Computed values

Formula  Symmetry  System  Functional  Remark  Result
PdNi6  R-3  +0.75% shear strain between [1-100] and [0001]  MEAM (force field)  -  strain-induced change in total energy 0.140 meV per atom; τ 0.517 GPa
rhombohedral potassium niobate  R3m  ε_biax = +1.6% in the (0001) plane  LDA  -  softest optical mode frequency at q = 0 (negative if unstable) 145.1 cm^-1
Li4Au2SnPb  R3m  on the lattice of Li4Au2GaPb  PBEsol+D3(BJ)  -  average DOS within approximately ±0.2 eV of the Fermi level 0.242 states/eV per atom
InGa3O6  Cm  -3% biaxial strain in the (010) plane  r2SCAN  doubtful  direction-averaged hole mass mh (harmonic mean) 0.941 m0
Mg₂SSe  R3m  -  r2SCAN  doubtful: it includes the strain energy of another functional's geometry  formation energy from the elements -1.55 eV/atom
TaWMo₂Se₈  Pmm2  ε_biax = +2.4% in the (010) plane  PBE+D3(BJ)  -  maximum first-shell bond length around tungsten 2.557 Å; (010) out-of-plane strain -0.870 %
Zr₂Ti₃N₅  R3̄m  [11̄00] axis strained uniaxially by -1%  PET-OMat-S (machine-learned potential)  -  volume 10.6 A^3/atom
Pb8C7Ge  P3m1  at 6 GPa  rev-vdW-DF2  -  a 3.675 Å; lattice constant c 25.89 Å; crystallographic density Dx 9.948 g/cm3; mean distance to the closest neighbouring atom 2.291 Å; distance from germanium to the closest atom in its first coordination shell 2.781 Å; maximum first-shell bond length around germanium 2.818 Å
zirconium nitride iodide (ZrNI)  R3̄m  -  rev-vdW-DF2  -  direction-averaged hole mass mh (harmonic mean) 0.669 m0
TaNbRu₂  P4mm  -  r2SCAN  -  volume 15.9 A^3/atom
Ru₃MnO₈  C2/m  -  PBEsol  -  net magnetization 0.15 Bohr magnetons per atom
Cs2PbF6  Fm-3m  -  r2SCAN  -  volume 21.8 A^3/atom